* amorphous In-Ga-Zn-O (In:Ga:Zn = 2:3:1), Ga atom (neighbours O at 1.78, 1.81 and 1.90 Å; H at 1.67 Å; nearest metal Ga at 3.09 Å; 1.67 Å from the defect) at an O vacancy holding one H (charge +1; as H on metal; the missing O was bonded to 2 In and 1 Ga; nearest metals Ga at 1.9 Å, In at 1.9 Å, In at 2.5 Å, Ga at 2.9 Å and Zn at 3.0 Å): r²SCAN (remark: such values missed their lab check; a learned potential made the glass; the sign means little, as η is near 1) ⁷¹Ga QCC (C_Q) -25.3 MHz, η (EFG) 0.92
* amorphous In-Ga-Zn-O (In:Ga:Zn = 1:3:2), Ga atom (with a share of the trapped electrons; neighbours O at 1.82, 1.86 and 2.05 Å; nearest metal In at 2.57 Å; 2.34 Å from the defect) at interstitial H (charge -1; as a hydroxyl; nearest metals Ga at 2.3 Å, Zn at 2.4 Å, Zn at 2.7 Å, In at 2.8 Å and Ga at 2.8 Å): r²SCAN (remark: such values missed their lab check; a learned potential made the glass; metals trap two of the electrons, and in HSE06 such forms are almost never as stable as charge +1; includes a lasting rearrangement of the glass) ⁷¹Ga QCC (C_Q) 33.4 MHz, η (EFG) 0.47
* amorphous In-Ga oxide (In:Ga = 1:5), Ga atom (bonded to 5 O at 1.86 to 2.09 Å), defect-free, quenched sample 4: HSE06 on r2SCAN geometries (remark: such values missed their lab check; a learned potential made the glass) ⁷¹Ga QCC (C_Q) -13.9 MHz
* amorphous Ga2O3, Ga atom (bonded to 4 O at 1.84 to 1.92 Å), defect-free, quenched sample 7: HSE06 on r2SCAN geometries (remark: such values missed their lab check; a learned potential made the glass) ⁷¹Ga QCC (C_Q) -21.0 MHz
* amorphous Ga-Zn oxide (Ga:Zn = 2:1), Ga atom (bonded to 5 O; to 4 O without the defect; 2.57 Å from the defect) at an O vacancy holding two H (charge +2; as one H on metal and a hydroxyl; the missing O was bonded to 2 Ga and 1 Zn; nearest metals Zn at 1.7 Å, Ga at 1.8 Å, Ga at 3.1 Å, Ga at 3.3 Å and Ga at 3.3 Å): HSE06 on r2SCAN geometries (remark: such values missed their lab check; a learned potential made the glass; includes a lasting rearrangement of the glass; the sign means little, as η is near 1) ⁷¹Ga QCC (C_Q) 26.8 MHz
* low-density non-crystalline InGaZnO4 (mass density 4.75 g/cm³), Ga atom (bonded to 4 O; 2.08 Å from the defect) at an O vacancy (charge +2; the missing O was bonded to 2 In and 1 Ga; nearest metals Ga at 2.1 Å, In at 2.3 Å, In at 3.2 Å, In at 3.2 Å and Zn at 4.0 Å): LAK on r2SCAN geometries (remark: such values missed their lab check; a learned potential made the glass; includes a lasting rearrangement of the glass) ⁷¹Ga QCC (C_Q) 22.9 MHz
* amorphous In-Ga-Zn-O (In:Ga:Zn = 1:4:1), Ga atom (bonded to 6 O at 1.88 to 2.04 Å), defect-free, quenched sample 3: HSE06 on r2SCAN geometries (remark: such values missed their lab check; a learned potential made the glass; the sign means little, as η is near 1) ⁷¹Ga QCC (C_Q) 11.2 MHz
* amorphous Ga-Zn oxide (Ga:Zn = 1:2), Ga atom (bonded to 4 O; 3.79 Å from the defect) at interstitial H (charge -1; as H on metal; nearest metals Ga at 1.5 Å, Ga at 2.6 Å, Zn at 2.9 Å, Zn at 3.0 Å and Ga at 3.1 Å): r²SCAN (remark: such values missed their lab check; a learned potential made the glass; usually not the lowest form at this charge; includes a lasting rearrangement of the glass) ⁷¹Ga QCC (C_Q) 12.1 MHz, η (EFG) 0.76